| Formula | Symmetry | System | Method | Remark | Electron trapping cross-section at 300 K, direct multiphonon mechanism, trap charge -2 before capture [cm²] |
|---|---|---|---|---|---|
| monoclinic HfO2 | #14 | As at the Hf position, spin state with total moment 1 μB for defect charge -2 and 0 μB for defect charge -3 | DD-r2SCAN + one-dimensional multiphonon theory with HSE06 coupling | one charge is never the lowest (negative U); the same atoms are lower as another defect; such values missed their lab check badly, and real capture can be far faster | 3e-18 |